Computed values

hybrid DFT (HSE06) gives K3SrV3O3H9F23 (space group P3, no. 143) a formation enthalpy of -2.46 eV per atom.